DFT results

At the r²SCAN level, monoclinic Mg3Cd5SbN (Cm, No. 8) shows a heat of formation of -0.34 eV per atom.

According to r²SCAN, rhombohedral Sc2HfB6 (R-3m, No. 166) has a heat of formation of -0.97 eV per atom.

At the HSE level, Cs16HgZn4P8 (R-3m) shows a heat of formation of -0.39 eV per atom.

According to r²SCAN, trigonal CaZnAlGe2 (P3m1, No. 156) has a heat of formation of -0.37 eV per atom.

At the r²SCAN level, Se2S (P21/c) shows a heat of formation of 0.04 eV per atom.

At the r2SCAN0 level, orthorhombic Lu4Be3O9 (Pnn2, No. 34) shows a heat of formation of -3.41 eV per atom.

According to r²SCAN, Li3Lu3Te2O12 (Ia-3d) has a heat of formation of -2.53 eV per atom.

According to r²SCAN, monoclinic Ti10O13N3 (Cm, No. 8) has a heat of formation of -2.94 eV per atom.

According to HSE, tetragonal ZnMnSe2 (I-42d, No. 122) has a heat of formation of -0.96 eV per atom.

According to r2SCAN+U, triclinic Cu4ZnTa2SbO12 (P1, No. 1) has a heat of formation of -1.81 eV per atom.

According to r2SCANh, BaSrZr2SeS5 (Pmc21) has a heat of formation of -2.11 eV per atom.

At the r²SCAN level, monoclinic Al2Si2O7 (C2/m, No. 12) shows a heat of formation of -3.08 eV per atom. As measured, Al2Si2O7 (metakaolinite) has a formation enthalpy of -3341 kJ/mol (298 K).

According to r²SCAN, tetragonal Mg2PdZnGe2 (P-4m2, No. 115) has a heat of formation of -0.33 eV per atom.

According to r²SCAN, hexagonal KC6 (P6/mmm, No. 191) has a heat of formation of -0.04 eV per atom.

At the r²SCAN level, orthorhombic BeSiSb2 (Pna21, No. 33) shows a heat of formation of 0.04 eV per atom.

At the r²SCAN level, orthorhombic ScWMoB6 (Pbam, No. 55) shows a heat of formation of -0.53 eV per atom.

According to r²SCAN, orthorhombic germanium arsenide (Cmcm, No. 63) has a heat of formation of 0.20 eV per atom.

At the r²SCAN level, orthorhombic NdCrBeB3 (Cmmm, No. 65) shows a heat of formation of -0.36 eV per atom.

According to r²SCAN, orthorhombic Tl2Cd3Te4 (Ibam, No. 72) has a heat of formation of -0.44 eV per atom.

According to r2SCAN+rVV10, orthorhombic LiRaN (Pnma, No. 62) has a heat of formation of -0.42 eV per atom.

According to r2SCAN+U, Nd2Mn2O7 (Cmc21) has a heat of formation of -2.76 eV per atom.

At the r2SCAN+rVV10 level, trigonal Rb3Sb2Br9 (P-3c1, No. 165) shows a heat of formation of -1.28 eV per atom.

At the r²SCAN level, tetragonal hafnium silicon selenide (P4/nmm, No. 129) shows a heat of formation of -1.10 eV per atom.

According to r2SCAN+rVV10, tetragonal Ca6BiS2ClF10 (I4mm, No. 107) has a heat of formation of -3.61 eV per atom.